First-principles data

Formula & System & Functional & Remark & Binding energy to the surface (negative if bound) [eV] \\
\hline
benzene adsorbed on α-quartz SiO2(0001) with 9.7 geminal silanols per nm² & molecular adsorption, coverage 0.70 nm⁻² & rev-vdW-DF2//r2SCAN+rVV10 & the same calculation in r2SCAN+rVV10 missed its lab check & -0.29 \\
Br2 on an amorphous Al2O3 film surface with [OH] = 7.2 nm⁻² & molecular adsorption, coverage 0.90 nm⁻² & HSE06-D3//r2SCAN+rVV10 & not checked against measurements; one small patch, and a learned potential made the glass; the surface is metastable, as it has a lower form; a bond of the surface opens & -0.99 \\